DFT results

crystal, space group, case, theory, result
Li2GeMoO6, R-3, -, PET-OMat-S (machine-learned potential), lowest zone-centre optic mode frequency (negative when imaginary) 80.53 1/cm
Al5GaP6, P31m, -, HSE06@PBE, calculated band gap 2.5 eV
Ge3Si, P3m1, -1.2% biaxial strain in the (0001) plane, MACE-MPA-0 (machine-learned potential), ΔE vs. the undeformed cell 3.729 meV atom⁻¹; avg. in-plane stress (+ = tension) -2.233 GPa
Y2Ga3Al3N8, Pm, on the lattice of In2Ga3Al3N8, PBE, harmonic average of the effective mass of holes over crystal directions 0.742 m₀